First-principles data

compound  case  theory  remark  result
bare SnO2(110) in the rutile structure  ordered monolayer of the sulfonic acid C6H6O3S (R-SO3H → RSO3* + H*, R = phenyl, H* on a surface anion)  rev-vdW-DF2  this kind of calculation missed its lab check; sensitive to the slab's thickness; at one density or more, not every molecule is bonded to the surface  grafting density giving the lowest per-molecule energy (of 2.33, 3.11 and 4.66) 2.33 molecules/nm²
adsorbate-free Ru(0001) surface  ordered monolayer of the sulfonic acid C10H5F17O3S (R-SO3H → RSO3* + ½ H2, R = 1H,1H,2H,2H-perfluorodecyl)  BEEF-vdW on rev-vdW-DF2 geometries  this kind of calculation missed its lab check  grafting density giving the lowest per-molecule energy (of 2.27, 2.65 and 3.17) 3.17 molecules/nm²
bare CoSi2(111), ending in a Si-Co-Si trilayer  ordered monolayer of the thiol C18H38S (R-SH → RS* + ½ H2, R = octadecyl)  rev-vdW-DF2  this kind of calculation missed its lab check  grafting density giving the lowest per-molecule energy (of 3.28, 4.1 and 5.47) 3.28 molecules/nm²
adsorbate-free Ag(111) surface  ordered monolayer of the phosphonic acid C11H23O3P (R-PO(OH)2 → RPO3H* + ½ H2, R = undec-10-enyl)  optB88-vdW on rev-vdW-DF2 geometries  this kind of calculation missed its lab check  grafting density giving the lowest per-molecule energy (of 3.47, 3.97 and 4.63) 3.97 molecules/nm²
adsorbate-free Au(111) surface  ordered monolayer of the phosphonic acid C6H6F9O3P (R-PO(OH)2 → RPO3H* + ½ H2, R = 1H,1H,2H,2H-perfluorohexyl)  optB88-vdW on rev-vdW-DF2 geometries  this kind of calculation missed its lab check; without the herringbone reconstruction  grafting density giving the lowest per-molecule energy (of 2.29, 2.75 and 3.43) 3.43 molecules/nm²
bare (10-10) surface of AlN  ordered monolayer of the phosphonic acid C11H25O4P (R-PO(OH)2 → RPO3H* + H*, R = 11-hydroxyundecyl, H* on a surface anion)  optB88-vdW on rev-vdW-DF2 geometries  this kind of calculation missed its lab check; at one density or more, protons moved, so the layer isn't quite the equation's product; at one density or more, the molecules pull a cation off the surface, and may etch it  grafting density giving the lowest per-molecule energy (of 2.59, 3.24 and 4.32) 3.24 molecules/nm²
bare (10-10) surface of GaN  ordered monolayer of the carboxylic acid C7H5F9O2 (R-COOH → RCOO* + H*, R = 1H,1H,2H,2H-perfluorohexyl, H* on a surface anion)  optB88-vdW on rev-vdW-DF2 geometries  this kind of calculation missed its lab check  grafting density giving the lowest per-molecule energy (of 2.03, 2.43 and 3.04) 2.03 molecules/nm²
clean (101) facet of anatase-phase TiO2  ordered monolayer of the carboxylic acid C7H5F9O2 (R-COOH → RCOO* + H*, R = 1H,1H,2H,2H-perfluorohexyl, H* on a surface anion)  rev-vdW-DF2  this kind of calculation missed its lab check  grafting density giving the lowest per-molecule energy (of 2.07, 2.58 and 3.45) 2.58 molecules/nm²
bare tetragonal SrTiO3(001), SrO-ended  ordered monolayer of the alcohol C12H26O (R-OH → RO* + H*, R = dodecyl, H* on a surface anion)  optB88-vdW on rev-vdW-DF2 geometries  this kind of calculation missed its lab check  packing density with the lower energy per molecule (3.3 vs. 4.95) 3.30 molecules/nm²
bare (001) facet of the β polymorph of Mo2N  ordered monolayer of the amine C4H11N (R-NH2 → RNH2*, R = butyl)  r2SCAN+rVV10 on rev-vdW-DF2 geometries  this kind of calculation missed its lab check; r2SCAN+rVV10's magnetism here may be an artefact  packing density with the lower energy per molecule (3.69 vs. 5.54) 3.69 molecules/nm²
bare (100) surface of TiN  ordered monolayer of the sulfonic acid C18H38O3S (R-SO3H → RSO3* + ½ H2, R = octadecyl)  optB88-vdW on rev-vdW-DF2 geometries  this kind of calculation missed its lab check  grafting density giving the lowest per-molecule energy (of 3.2, 3.74 and 4.48) 4.48 molecules/nm²
clean wurtzite ZnO(10-10) slab  ordered monolayer of the phosphonic acid C2H7O3P (R-PO(OH)2 → RPO3H* + H*, R = ethyl, H* on a surface anion)  optB88-vdW on rev-vdW-DF2 geometries  this kind of calculation missed its lab check; at one density or more, a proton has passed between the heads, so the equation gives their average form; at one density or more, protons moved, so the layer isn't quite the equation's product  grafting density giving the lowest per-molecule energy (of 2.39, 2.98 and 3.98) 2.39 molecules/nm²
adsorbate-free Ti(0001) surface  ordered monolayer of the carboxylic acid C9H18O2 (R-COOH → RCOO* + ½ H2, R = octyl)  rev-vdW-DF2  this kind of calculation missed its lab check; r2SCAN+rVV10's magnetism here may be an artefact; at one density or more, a carboxylate has bent over, and binds through its carbon too; at one density or more, without spin, though the layer may be magnetic  grafting density giving the lowest per-molecule energy (of 3.85, 4.49 and 5.39) 3.85 molecules/nm²
bare WC(0001), ending in W  ordered monolayer of the thiol C10H5F17S (R-SH → RS* + ½ H2, R = 1H,1H,2H,2H-perfluorodecyl)  BEEF-vdW on rev-vdW-DF2 geometries  this kind of calculation missed its lab check  grafting density giving the lowest per-molecule energy (of 2.28, 2.73 and 3.42) 2.73 molecules/nm²
adsorbate-free Cu(110) surface  ordered monolayer of the phosphonic acid C18H39O3P (R-PO(OH)2 → RPO3H* + ½ H2, R = octadecyl)  BEEF-vdW on rev-vdW-DF2 geometries  this kind of calculation missed its lab check  grafting density giving the lowest per-molecule energy (of 3.19, 3.72 and 4.46) 3.19 molecules/nm²
adsorbate-free Pt(111) surface  ordered monolayer of the phosphonic acid C12H24F3O3P (R-PO(OH)2 → RPO3H* + ½ H2, R = 12,12,12-trifluorododecyl)  rev-vdW-DF2  this kind of calculation missed its lab check; at one density or more, includes a rearrangement of the surface  grafting density giving the lowest per-molecule energy (of 3.75, 4.28 and 5) 3.75 molecules/nm²
bare Al(111)  ordered monolayer of the carboxylic acid C12H22O2 (R-COOH → RCOO* + ½ H2, R = undec-10-enyl)  optB88-vdW on rev-vdW-DF2 geometries  this kind of calculation missed its lab check  grafting density giving the lowest per-molecule energy (of 3.63, 4.15 and 4.84) 4.15 molecules/nm²
bare (110) surface of NiAl  ordered monolayer of the thiol C11H22S (R-SH → RS* + ½ H2, R = undec-10-enyl)  BEEF-vdW on rev-vdW-DF2 geometries  this kind of calculation missed its lab check  packing density with the lower energy per molecule (3.46 vs. 4.33) 3.46 molecules/nm²
pristine m-ZrO2(001)  ordered monolayer of the thiol C6H6S (R-SH → RS* + H*, R = phenyl, H* on a surface anion)  BEEF-vdW on rev-vdW-DF2 geometries  this kind of calculation missed its lab check  packing density with the lower energy per molecule (2.48 vs. 3.73) 2.48 molecules/nm²
adsorbate-free Ta(110) surface  ordered monolayer of the sulfonic acid C4H10O3S (R-SO3H → RSO3* + ½ H2, R = butyl)  rev-vdW-DF2  this kind of calculation missed its lab check  grafting density giving the lowest per-molecule energy (of 3.72, 4.35 and 5.21) 3.72 molecules/nm²